Calculated properties

Formula; Space group; System; Theory; Result
half-Heusler LiBeSb; F4̄3m, no. 216; -; HSE06+D3; calculated bandgap energy 1.53 eV
Ga₂SiTe; I4̄2d, no. 122; -; DD-RSH-CAM; bandgap calculated with the DD-RSH-CAM functional 1.39 eV
AlCl₃; Cmcm, no. 63; -; DFT (r2SCAN); high-frequency dielectric constant ε_∞ (r2SCAN) 3.03
Ba₃Ru₂O₉; R3̄m, no. 166; (0001) facet, slab: large; DFT (r2SCAN); r²SCAN adsorption energy of H -1.59 eV
Ag₃PSe₄; Pmn2₁, no. 31; -; the study of doping limits (r2SCAN, against HSE06's band edges); "CBM energy minus n-type Fermi-level pinning energy 0.715 eV; VBM-referenced Fermi energy at the hole-doping limit -0.04 eV"
AlGe; P1̄, no. 2; point defect Fᵢ; DFT (r2SCAN); "binding energy for single-F insertion 3.09 eV; relaxation volume of one F interstitial -0.3 Å^3; change in the cell's net magnetic moment due to a single fluorine interstitial 0.00 μ_B"
Rh2In; Pnma; -; DFT (r2SCAN); "calculated density 11.35 g/cc; energy above the convex hull of competing phases 98 meV per atom; cohesive energy 4.67 eV/atom; density of states at the Fermi energy 0.93 per eV per atom"
Ba₈Ge₇SiO₂₄; P1, no. 1; -; hybrid DFT (HSE06); "calculated E_g^SOC 5.45 eV; calculated density 4.91 g/cc; energy above the convex hull of competing phases 26 meV per atom"
Ra₂Ca₂Bi₂S; I4/mmm, no. 139; -; r2SCAN+rVV10; "donor level depth E_C − E_D (hydrogenic model) 9.4 meV; effective Bohr radius of a hydrogenic donor 33.5 angstrom; ε_static (point-charge screening) 22.3"
Na2NiF4; Pbam; (010) surface; DFT (r2SCAN); E_surf 0.69 J/m^2
Y3InO6; Ia-3; -; DD-r2SCANH with spin-orbit coupling; DD-r2SCANH minimum direct gap minus fundamental gap 0.04 eV
CuHg₂AlTe₄; I4̄2m, no. 121; (101) facet; DFT (r2SCAN); E_surf 0.25 J/m^2